Calculated properties

Formula	System	Method	Remark	Common logarithm of the forward reaction rate coefficient (per second, from the adsorbed state) at 250 °C
amorphous Si3N4 with 4.3 NH2 and 4.3 NH per nm²	reaction N-H* + Mo(cht)(CO)3 → N-Mo(CO)3(cht·H)* (Mo(cht)(CO)3 = tricarbonyl(cycloheptatriene)molybdenum), 1.16 nm² cell, gas at 10 Pa	transition-state theory on ωB97M-V//r²SCAN+rVV10	r2SCAN+rVV10 missed its lab check on sticking probabilities; a higher saddle may lie on the way; a lower path may exist; its edge-sharing tetrahedra may be unusually reactive; one patch of a glass that a learned potential made; the slab has a lower form; with estimated vibrations	-6.0